Simulation summary

We ran OFR2 on In3Pd4Sn3 in P2/c and found that its density of states within about 0.4 eV of the Fermi level is 0.379 states/eV per atom.
We ran HSE06+D3(BJ) on AsPSe8Ti2 in C2/m and found that its density of states within about 0.4 eV of the Fermi level is 0.272 states/eV per atom.
We ran DFT (PBEsol) on lanthanum diantimonide (LaSb2) in P4/nmm and found that its density of states within about 0.4 eV of the Fermi level is 0.659 states/eV per atom.
When D024 Pt3Ti (+2.25% shear strain between [0001] and [11-20]) is calculated with optPBE-vdW, the density of states within about 0.4 eV of the Fermi level is 0.604 states/eV per atom.
We ran vdW-DF3-opt1 on B5Ga3N5P3 in P3m1 (on the lattice of Al3B5N5P3) and found that its density of states within about 0.4 eV of the Fermi level is 0.275 states/eV per atom.
When InSb4Te7 in P-3m1 is calculated with optPBE-vdW, the density of states within about 0.4 eV of the Fermi level is 0.281 states/eV per atom.
When AlFe2Zn in I4/mmm (no spin) is calculated with DFT (PBEsol), the density of states within about 0.4 eV of the Fermi level is 1.535 states/eV per atom and the energy relative to the ferromagnetic start is 284.0 meV per Fe atom.
When CrHf6OsRu4 in Immm is calculated with HSE06 hybrid DFT, the density of states within about 0.4 eV of the Fermi level is 0.178 states/eV per atom, the spin polarisation near the Fermi level is -33.00 % and the largest spin moment on one atom is 2.293 μB.
When MnNiRhTa in I-4m2 (-0.75% uniaxial strain along [001]) is calculated with DFT (PBEsol), the density of states within about 0.4 eV of the Fermi level is 0.837 states/eV per atom, the largest spin moment on one atom is 2.417 μB, the energy relative to the unstrained cell is 0.674 meV/atom and the uniaxial stress, positive in tension is -1.884 GPa.
When SnSi2 in Pmna is calculated with HSE06 hybrid DFT, the density of states within about 0.4 eV of the Fermi level is 0.074 states/eV per atom.
When Bi2Se3Sn3Te3 in C2/m (+2% biaxial strain in the (010) plane) is calculated with r2SCAN meta-GGA, the density of states within about 0.4 eV of the Fermi level is 0.283 states/eV per atom, the energy relative to the unstrained cell is 7.965 meV/atom and the mean in-plane stress, positive in tension is 1.969 GPa.
When MgFe2Pd9 in I4/mmm is calculated with DFT (PBEsol), the density of states within about 0.4 eV of the Fermi level is 0.878 states/eV per atom, the spin polarisation near the Fermi level is -22.05 % and the largest spin moment on one atom is 3.283 μB.
When Ti4Mn3Fe in I4/mmm (I4/mmm order with 42% unlike pairs) is calculated with mBEEF, the density of states within about 0.4 eV of the Fermi level is 1.085 states/eV per atom.
When Ge2Si7C3 in Cm is calculated with N12, the density of states within about 0.4 eV of the Fermi level is 0.108 states/eV per atom.
When AlCo6GaSi4 in P6/mmm is calculated with HISS, the density of states within about 0.4 eV of the Fermi level is 0.172 states/eV per atom and the largest spin moment on one atom is 1.219 μB.
We ran r2SCAN meta-GGA on Mn5Co6Si in Immm (+1.5% biaxial strain in the (001) plane) and found that its density of states within about 0.4 eV of the Fermi level is 0.578 states/eV per atom, its spin polarisation near the Fermi level is 71.14 % and its largest spin moment on one atom is 3.130 μB.
When FeCoAl2 in I4/mmm is calculated with DFT-LDA, the density of states within about 0.4 eV of the Fermi level is 0.964 states/eV per atom and the energy relative to the P4/mmm order with 33% unlike pairs is -2.803 meV/atom.
We ran DFT-LDA on Mo2S8TaW in Cm (-2.4% biaxial strain in the (100) plane) and found that its density of states within about 0.4 eV of the Fermi level is 0.290 states/eV per atom.
We ran r2SCAN meta-GGA on MgIrAgIn in F-43m and found that its density of states within about 0.4 eV of the Fermi level is 0.378 states/eV per atom.
When Co6TiSi4 in P-6m2 is calculated with BEEF-vdW, the density of states within about 0.4 eV of the Fermi level is 0.761 states/eV per atom.
When VGa4 in Im-3m is calculated with TM, the density of states within about 0.4 eV of the Fermi level is 0.759 states/eV per atom, the spin polarisation near the Fermi level is -10.39 % and the largest spin moment on one atom is 0.463 μB.
We ran HSE06 hybrid DFT on Os7W6 in R-3m (on the lattice of W6Fe7) and found that its density of states within about 0.4 eV of the Fermi level is 0.520 states/eV per atom.
When HgPbSe6Sn4 in P2/m (+3% biaxial strain in the (010) plane, other dimensions held) is calculated with r2SCAN meta-GGA, the density of states within about 0.4 eV of the Fermi level is 0.182 states/eV per atom, the energy relative to the unstrained cell is 14.67 meV/atom and the mean in-plane stress, positive in tension is 2.704 GPa.
When Ni2Si3V in I-42d is calculated with DFT-LDA, the density of states within about 0.4 eV of the Fermi level is 0.709 states/eV per atom and the largest spin moment on one atom is 0.000 μB.
We ran optB88-vdW on As4Cu4Y3 in Immm and found that its density of states within about 0.4 eV of the Fermi level is 0.410 states/eV per atom.
We ran DFT (PBEsol) on CoGe4La2Pt3 in P-4m2 (spins alternating (100) planes) and found that its density of states within about 0.4 eV of the Fermi level is 0.615 states/eV per atom, its largest spin moment on one atom is 0.824 μB and its energy relative to the ferromagnetic start is 79.29 meV per Co atom.
When C26H12Br4FeO2S12 in C2/c (-2% biaxial strain in the (001) plane) is calculated with DFT-LDA, the density of states within about 0.4 eV of the Fermi level is 0.110 states/eV per atom, the spin polarisation near the Fermi level is -37.24 % and the largest spin moment on one atom is 3.567 μB.
When MoNb3W4 in I4/mmm (I4/mmm order with 50% unlike pairs) is calculated with DFT-LDA, the density of states within about 0.4 eV of the Fermi level is 0.528 states/eV per atom.
We ran WC on NbO8Si3 in Cmmm and found that its density of states within about 0.4 eV of the Fermi level is 0.115 states/eV per atom.
When HfHg3Zr2 in I4/mmm is calculated with r2SCAN meta-GGA (remark: doubtful: the average over energy may be far from the value at the Fermi level itself, and can even change the other way), the density of states within about 0.4 eV of the Fermi level is 0.666 states/eV per atom.
We ran HSE06 hybrid DFT on Nb6Ti7 in R-3m (on the lattice of Nb6Mn7) and found that its density of states within about 0.4 eV of the Fermi level is 0.771 states/eV per atom.
When Hf2TaWCr8 in P-4m2 is calculated with AM05, the density of states within about 0.4 eV of the Fermi level is 0.911 states/eV per atom.